Simulation summary

Pd [Fm-3m], Cl interstitial, under 1 bar of Cl2, if no compound forms
functional: r2SCAN+rVV10 on rescaled r2SCAN geometries
remark: not checked against measurements; run without spin, though r2SCAN would give the crystal moments
log₁₀ solubility of Cl (Cl/host atomic ratio) at 100 °C: -46.2
log₁₀ solubility of Cl (Cl/host atomic ratio) at 400 °C: -27.8
log₁₀ solubility of Cl (Cl/host atomic ratio) at 800 °C: -19.2